Calculated properties

compound, functional, remark, static dielectric constant
88.7Ta₂O₅-11.3TeO₂ glass (mol%), r²SCAN, a learned potential made the glass, 19.629
amorphous Sb54Se46, r²SCAN, a learned potential made the glass, 34.759